Calculations on a (0001)-oriented surface of D019 NbCo3 (6.2 Å film) with RPBE yield a mean density of states in a window of roughly ±0.2 eV centred on E_F of 1.850 states/eV per atom.
Calculations on a (001) film of MoSi2 (about 8 Å thick) with DFT (PBE) (remark: doubtful) yield a mean density of states in a window of roughly ±0.2 eV centred on E_F of 0.465 states/eV per atom.
With PBE+D3(BJ), we obtain for a (010)-oriented surface of monoclinic AgCuS2 in P2_1/c, no. 14 (7.2 Å film) a mean density of states in a window of roughly ±0.2 eV centred on E_F of 0.572 states/eV per atom.
With revPBE, we obtain for a (001)-oriented surface of columbium (11.6 Å film) a mean density of states in a window of roughly ±0.2 eV centred on E_F of 1.312 states/eV per atom.
With DFT (r2SCAN), we obtain for a (100)-oriented surface of tetragonal La2Rh2Cd in P4/mbm, no. 127 (7.6 Å film) a mean density of states in a window of roughly ±0.2 eV centred on E_F of 0.568 states/eV per atom.
With DFT-LDA, we obtain for a (010)-oriented surface of orthorhombic palladium monosilicide (3.5 Å film) (remark: doubtful) a mean density of states in a window of roughly ±0.2 eV centred on E_F of 0.471 states/eV per atom.
Calculations on diamond cubic elemental tin with DFT (PBE) (remark: doubtful) yield a mean density of states in a window of roughly ±0.2 eV centred on E_F of 0.078 states/eV per atom.
Calculations on the (100) surface of Pt2GeSi in Pmma (9.8 Å film) with DFT (PBEsol) yield a mean density of states in a window of roughly ±0.2 eV centred on E_F of 0.192 states/eV per atom.
Calculations on a (100)-oriented surface of tetragonal TiGeSb in P4/nmm, no. 129 (5.5 Å film) with DFT (PBEsol) yield a mean density of states in a window of roughly ±0.2 eV centred on E_F of 0.911 states/eV per atom.
With DFT (PBEsol), we obtain for tetragonal iron monotelluride in P4/nmm, no. 129 a mean density of states in a window of roughly ±0.2 eV centred on E_F of 0.763 states/eV per atom, an average v_F of 2.785 10⁵ m/s, a spin polarisation near the Fermi level of 10.41 % and a maximum spin magnetic moment on a single atom of 1.963 μB. As measured, it has an ordered moment of 2.3 μB (for Fe, approximate).
With DFT (PBE), we obtain for a (110) surface slab of ScRu (about 9 Å thick, with Ti for the outermost Sc) a mean density of states in a window of roughly ±0.2 eV centred on E_F of 0.860 states/eV per atom.
With DFT (r2SCAN), we obtain for a (100)-oriented surface of tetragonal AgCuIn4 in I422, no. 97 (13.5 Å film) (remark: doubtful) a mean density of states in a window of roughly ±0.2 eV centred on E_F of 0.382 states/eV per atom.
Calculations on rhombohedral ordered InP0.5Sb0.5 in R3m, no. 160 with revPBE+D3(BJ) yield a mean density of states in a window of roughly ±0.2 eV centred on E_F of 0.050 states/eV per atom.
Calculations on TiW2CN2 in P-6m2 with DFT (r2SCAN) yield a mean density of states in a window of roughly ±0.2 eV centred on E_F of 0.228 states/eV per atom.
With DFT (PBE), we obtain for WMo in Pmmm a mean density of states in a window of roughly ±0.2 eV centred on E_F of 0.526 states/eV per atom.
Calculations on the (100) surface of CaBe2Ge2 in P4/nmm (8.1 Å film) with PW91 yield a mean density of states in a window of roughly ±0.2 eV centred on E_F of 0.254 states/eV per atom.
Calculations on a (001)-oriented surface of cubic cadmium monoxide in Fm-3m, no. 225 (16.3 Å film) with WC yield a mean density of states in a window of roughly ±0.2 eV centred on E_F of 0.047 states/eV per atom.
Calculations on a (11-20) surface slab of HfNbC2 (about 8 Å thick ({110} on the underlying cubic axes), with Ta for the outermost Nb) with DFT (PBE) yield a mean density of states in a window of roughly ±0.2 eV centred on E_F of 0.298 states/eV per atom.
With DFT (PBEsol), we obtain for a (001)-oriented surface of tetragonal Ti2NbN3 in I4/mmm, no. 139 (6.4 Å film) a mean density of states in a window of roughly ±0.2 eV centred on E_F of 0.349 states/eV per atom.
With DFT (r2SCAN), we obtain for a (001)-oriented surface of tetragonal ordered W0.5Mo0.5Si2 in I4_1/amd, no. 141 (15.6 Å film) a mean density of states in a window of roughly ±0.2 eV centred on E_F of 0.209 states/eV per atom.
With DFT (r2SCAN), we obtain for a (0001)-oriented surface of rhombohedral Mo2P2O in R-3m, no. 166 (12.4 Å film) a mean density of states in a window of roughly ±0.2 eV centred on E_F of 0.759 states/eV per atom.
With DFT (PBEsol), we obtain for a (0001)-oriented surface of elemental ruthenium (12.9 Å film) a mean density of states in a window of roughly ±0.2 eV centred on E_F of 1.024 states/eV per atom.
With DFT (r2SCAN), we obtain for PdNiSi2 in Pmmn a mean density of states in a window of roughly ±0.2 eV centred on E_F of 0.254 states/eV per atom.
With vdW-DF, we obtain for D1a WNi4 a mean density of states in a window of roughly ±0.2 eV centred on E_F of 0.891 states/eV per atom.
With DFT-LDA, we obtain for the (11-20) surface of TiS in P-6m2 (9.8 Å film) a mean density of states in a window of roughly ±0.2 eV centred on E_F of 0.920 states/eV per atom.
With DFT-LDA, we obtain for a (0001) film of In (about 14 Å thick, with Sn for the outermost In) a mean density of states in a window of roughly ±0.2 eV centred on E_F of 0.565 states/eV per atom.
Calculations on orthorhombic Si3CSn2 in Imm2, no. 44 with DFT (r2SCAN) yield a mean density of states in a window of roughly ±0.2 eV centred on E_F of 0.113 states/eV per atom.
With DFT-LDA, we obtain for a (010)-oriented surface of orthorhombic TiMo in Cmme, no. 67 (6.8 Å film) a mean density of states in a window of roughly ±0.2 eV centred on E_F of 1.435 states/eV per atom.
With DFT (PBE), we obtain for the (010) surface of HfMoSi in Pnma (5.2 Å film) a mean density of states in a window of roughly ±0.2 eV centred on E_F of 0.914 states/eV per atom.
With WC, we obtain for a (10-10)-oriented surface of hexagonal titanium in P6/mmm, no. 191 (6.6 Å film) a mean density of states in a window of roughly ±0.2 eV centred on E_F of 1.817 states/eV per atom.
With DFT-LDA, we obtain for the (001) surface of Co in Fm-3m (5.2 Å film) a mean density of states in a window of roughly ±0.2 eV centred on E_F of 1.613 states/eV per atom, a spin polarisation near the Fermi level of -77.61 % and a maximum spin magnetic moment on a single atom of 1.805 μB.
Calculations on a (110)-oriented surface of orthorhombic CrCoCu in Imm2, no. 44 (10.1 Å film) with DFT (PBEsol) (remark: doubtful) yield a mean density of states in a window of roughly ±0.2 eV centred on E_F of 1.021 states/eV per atom.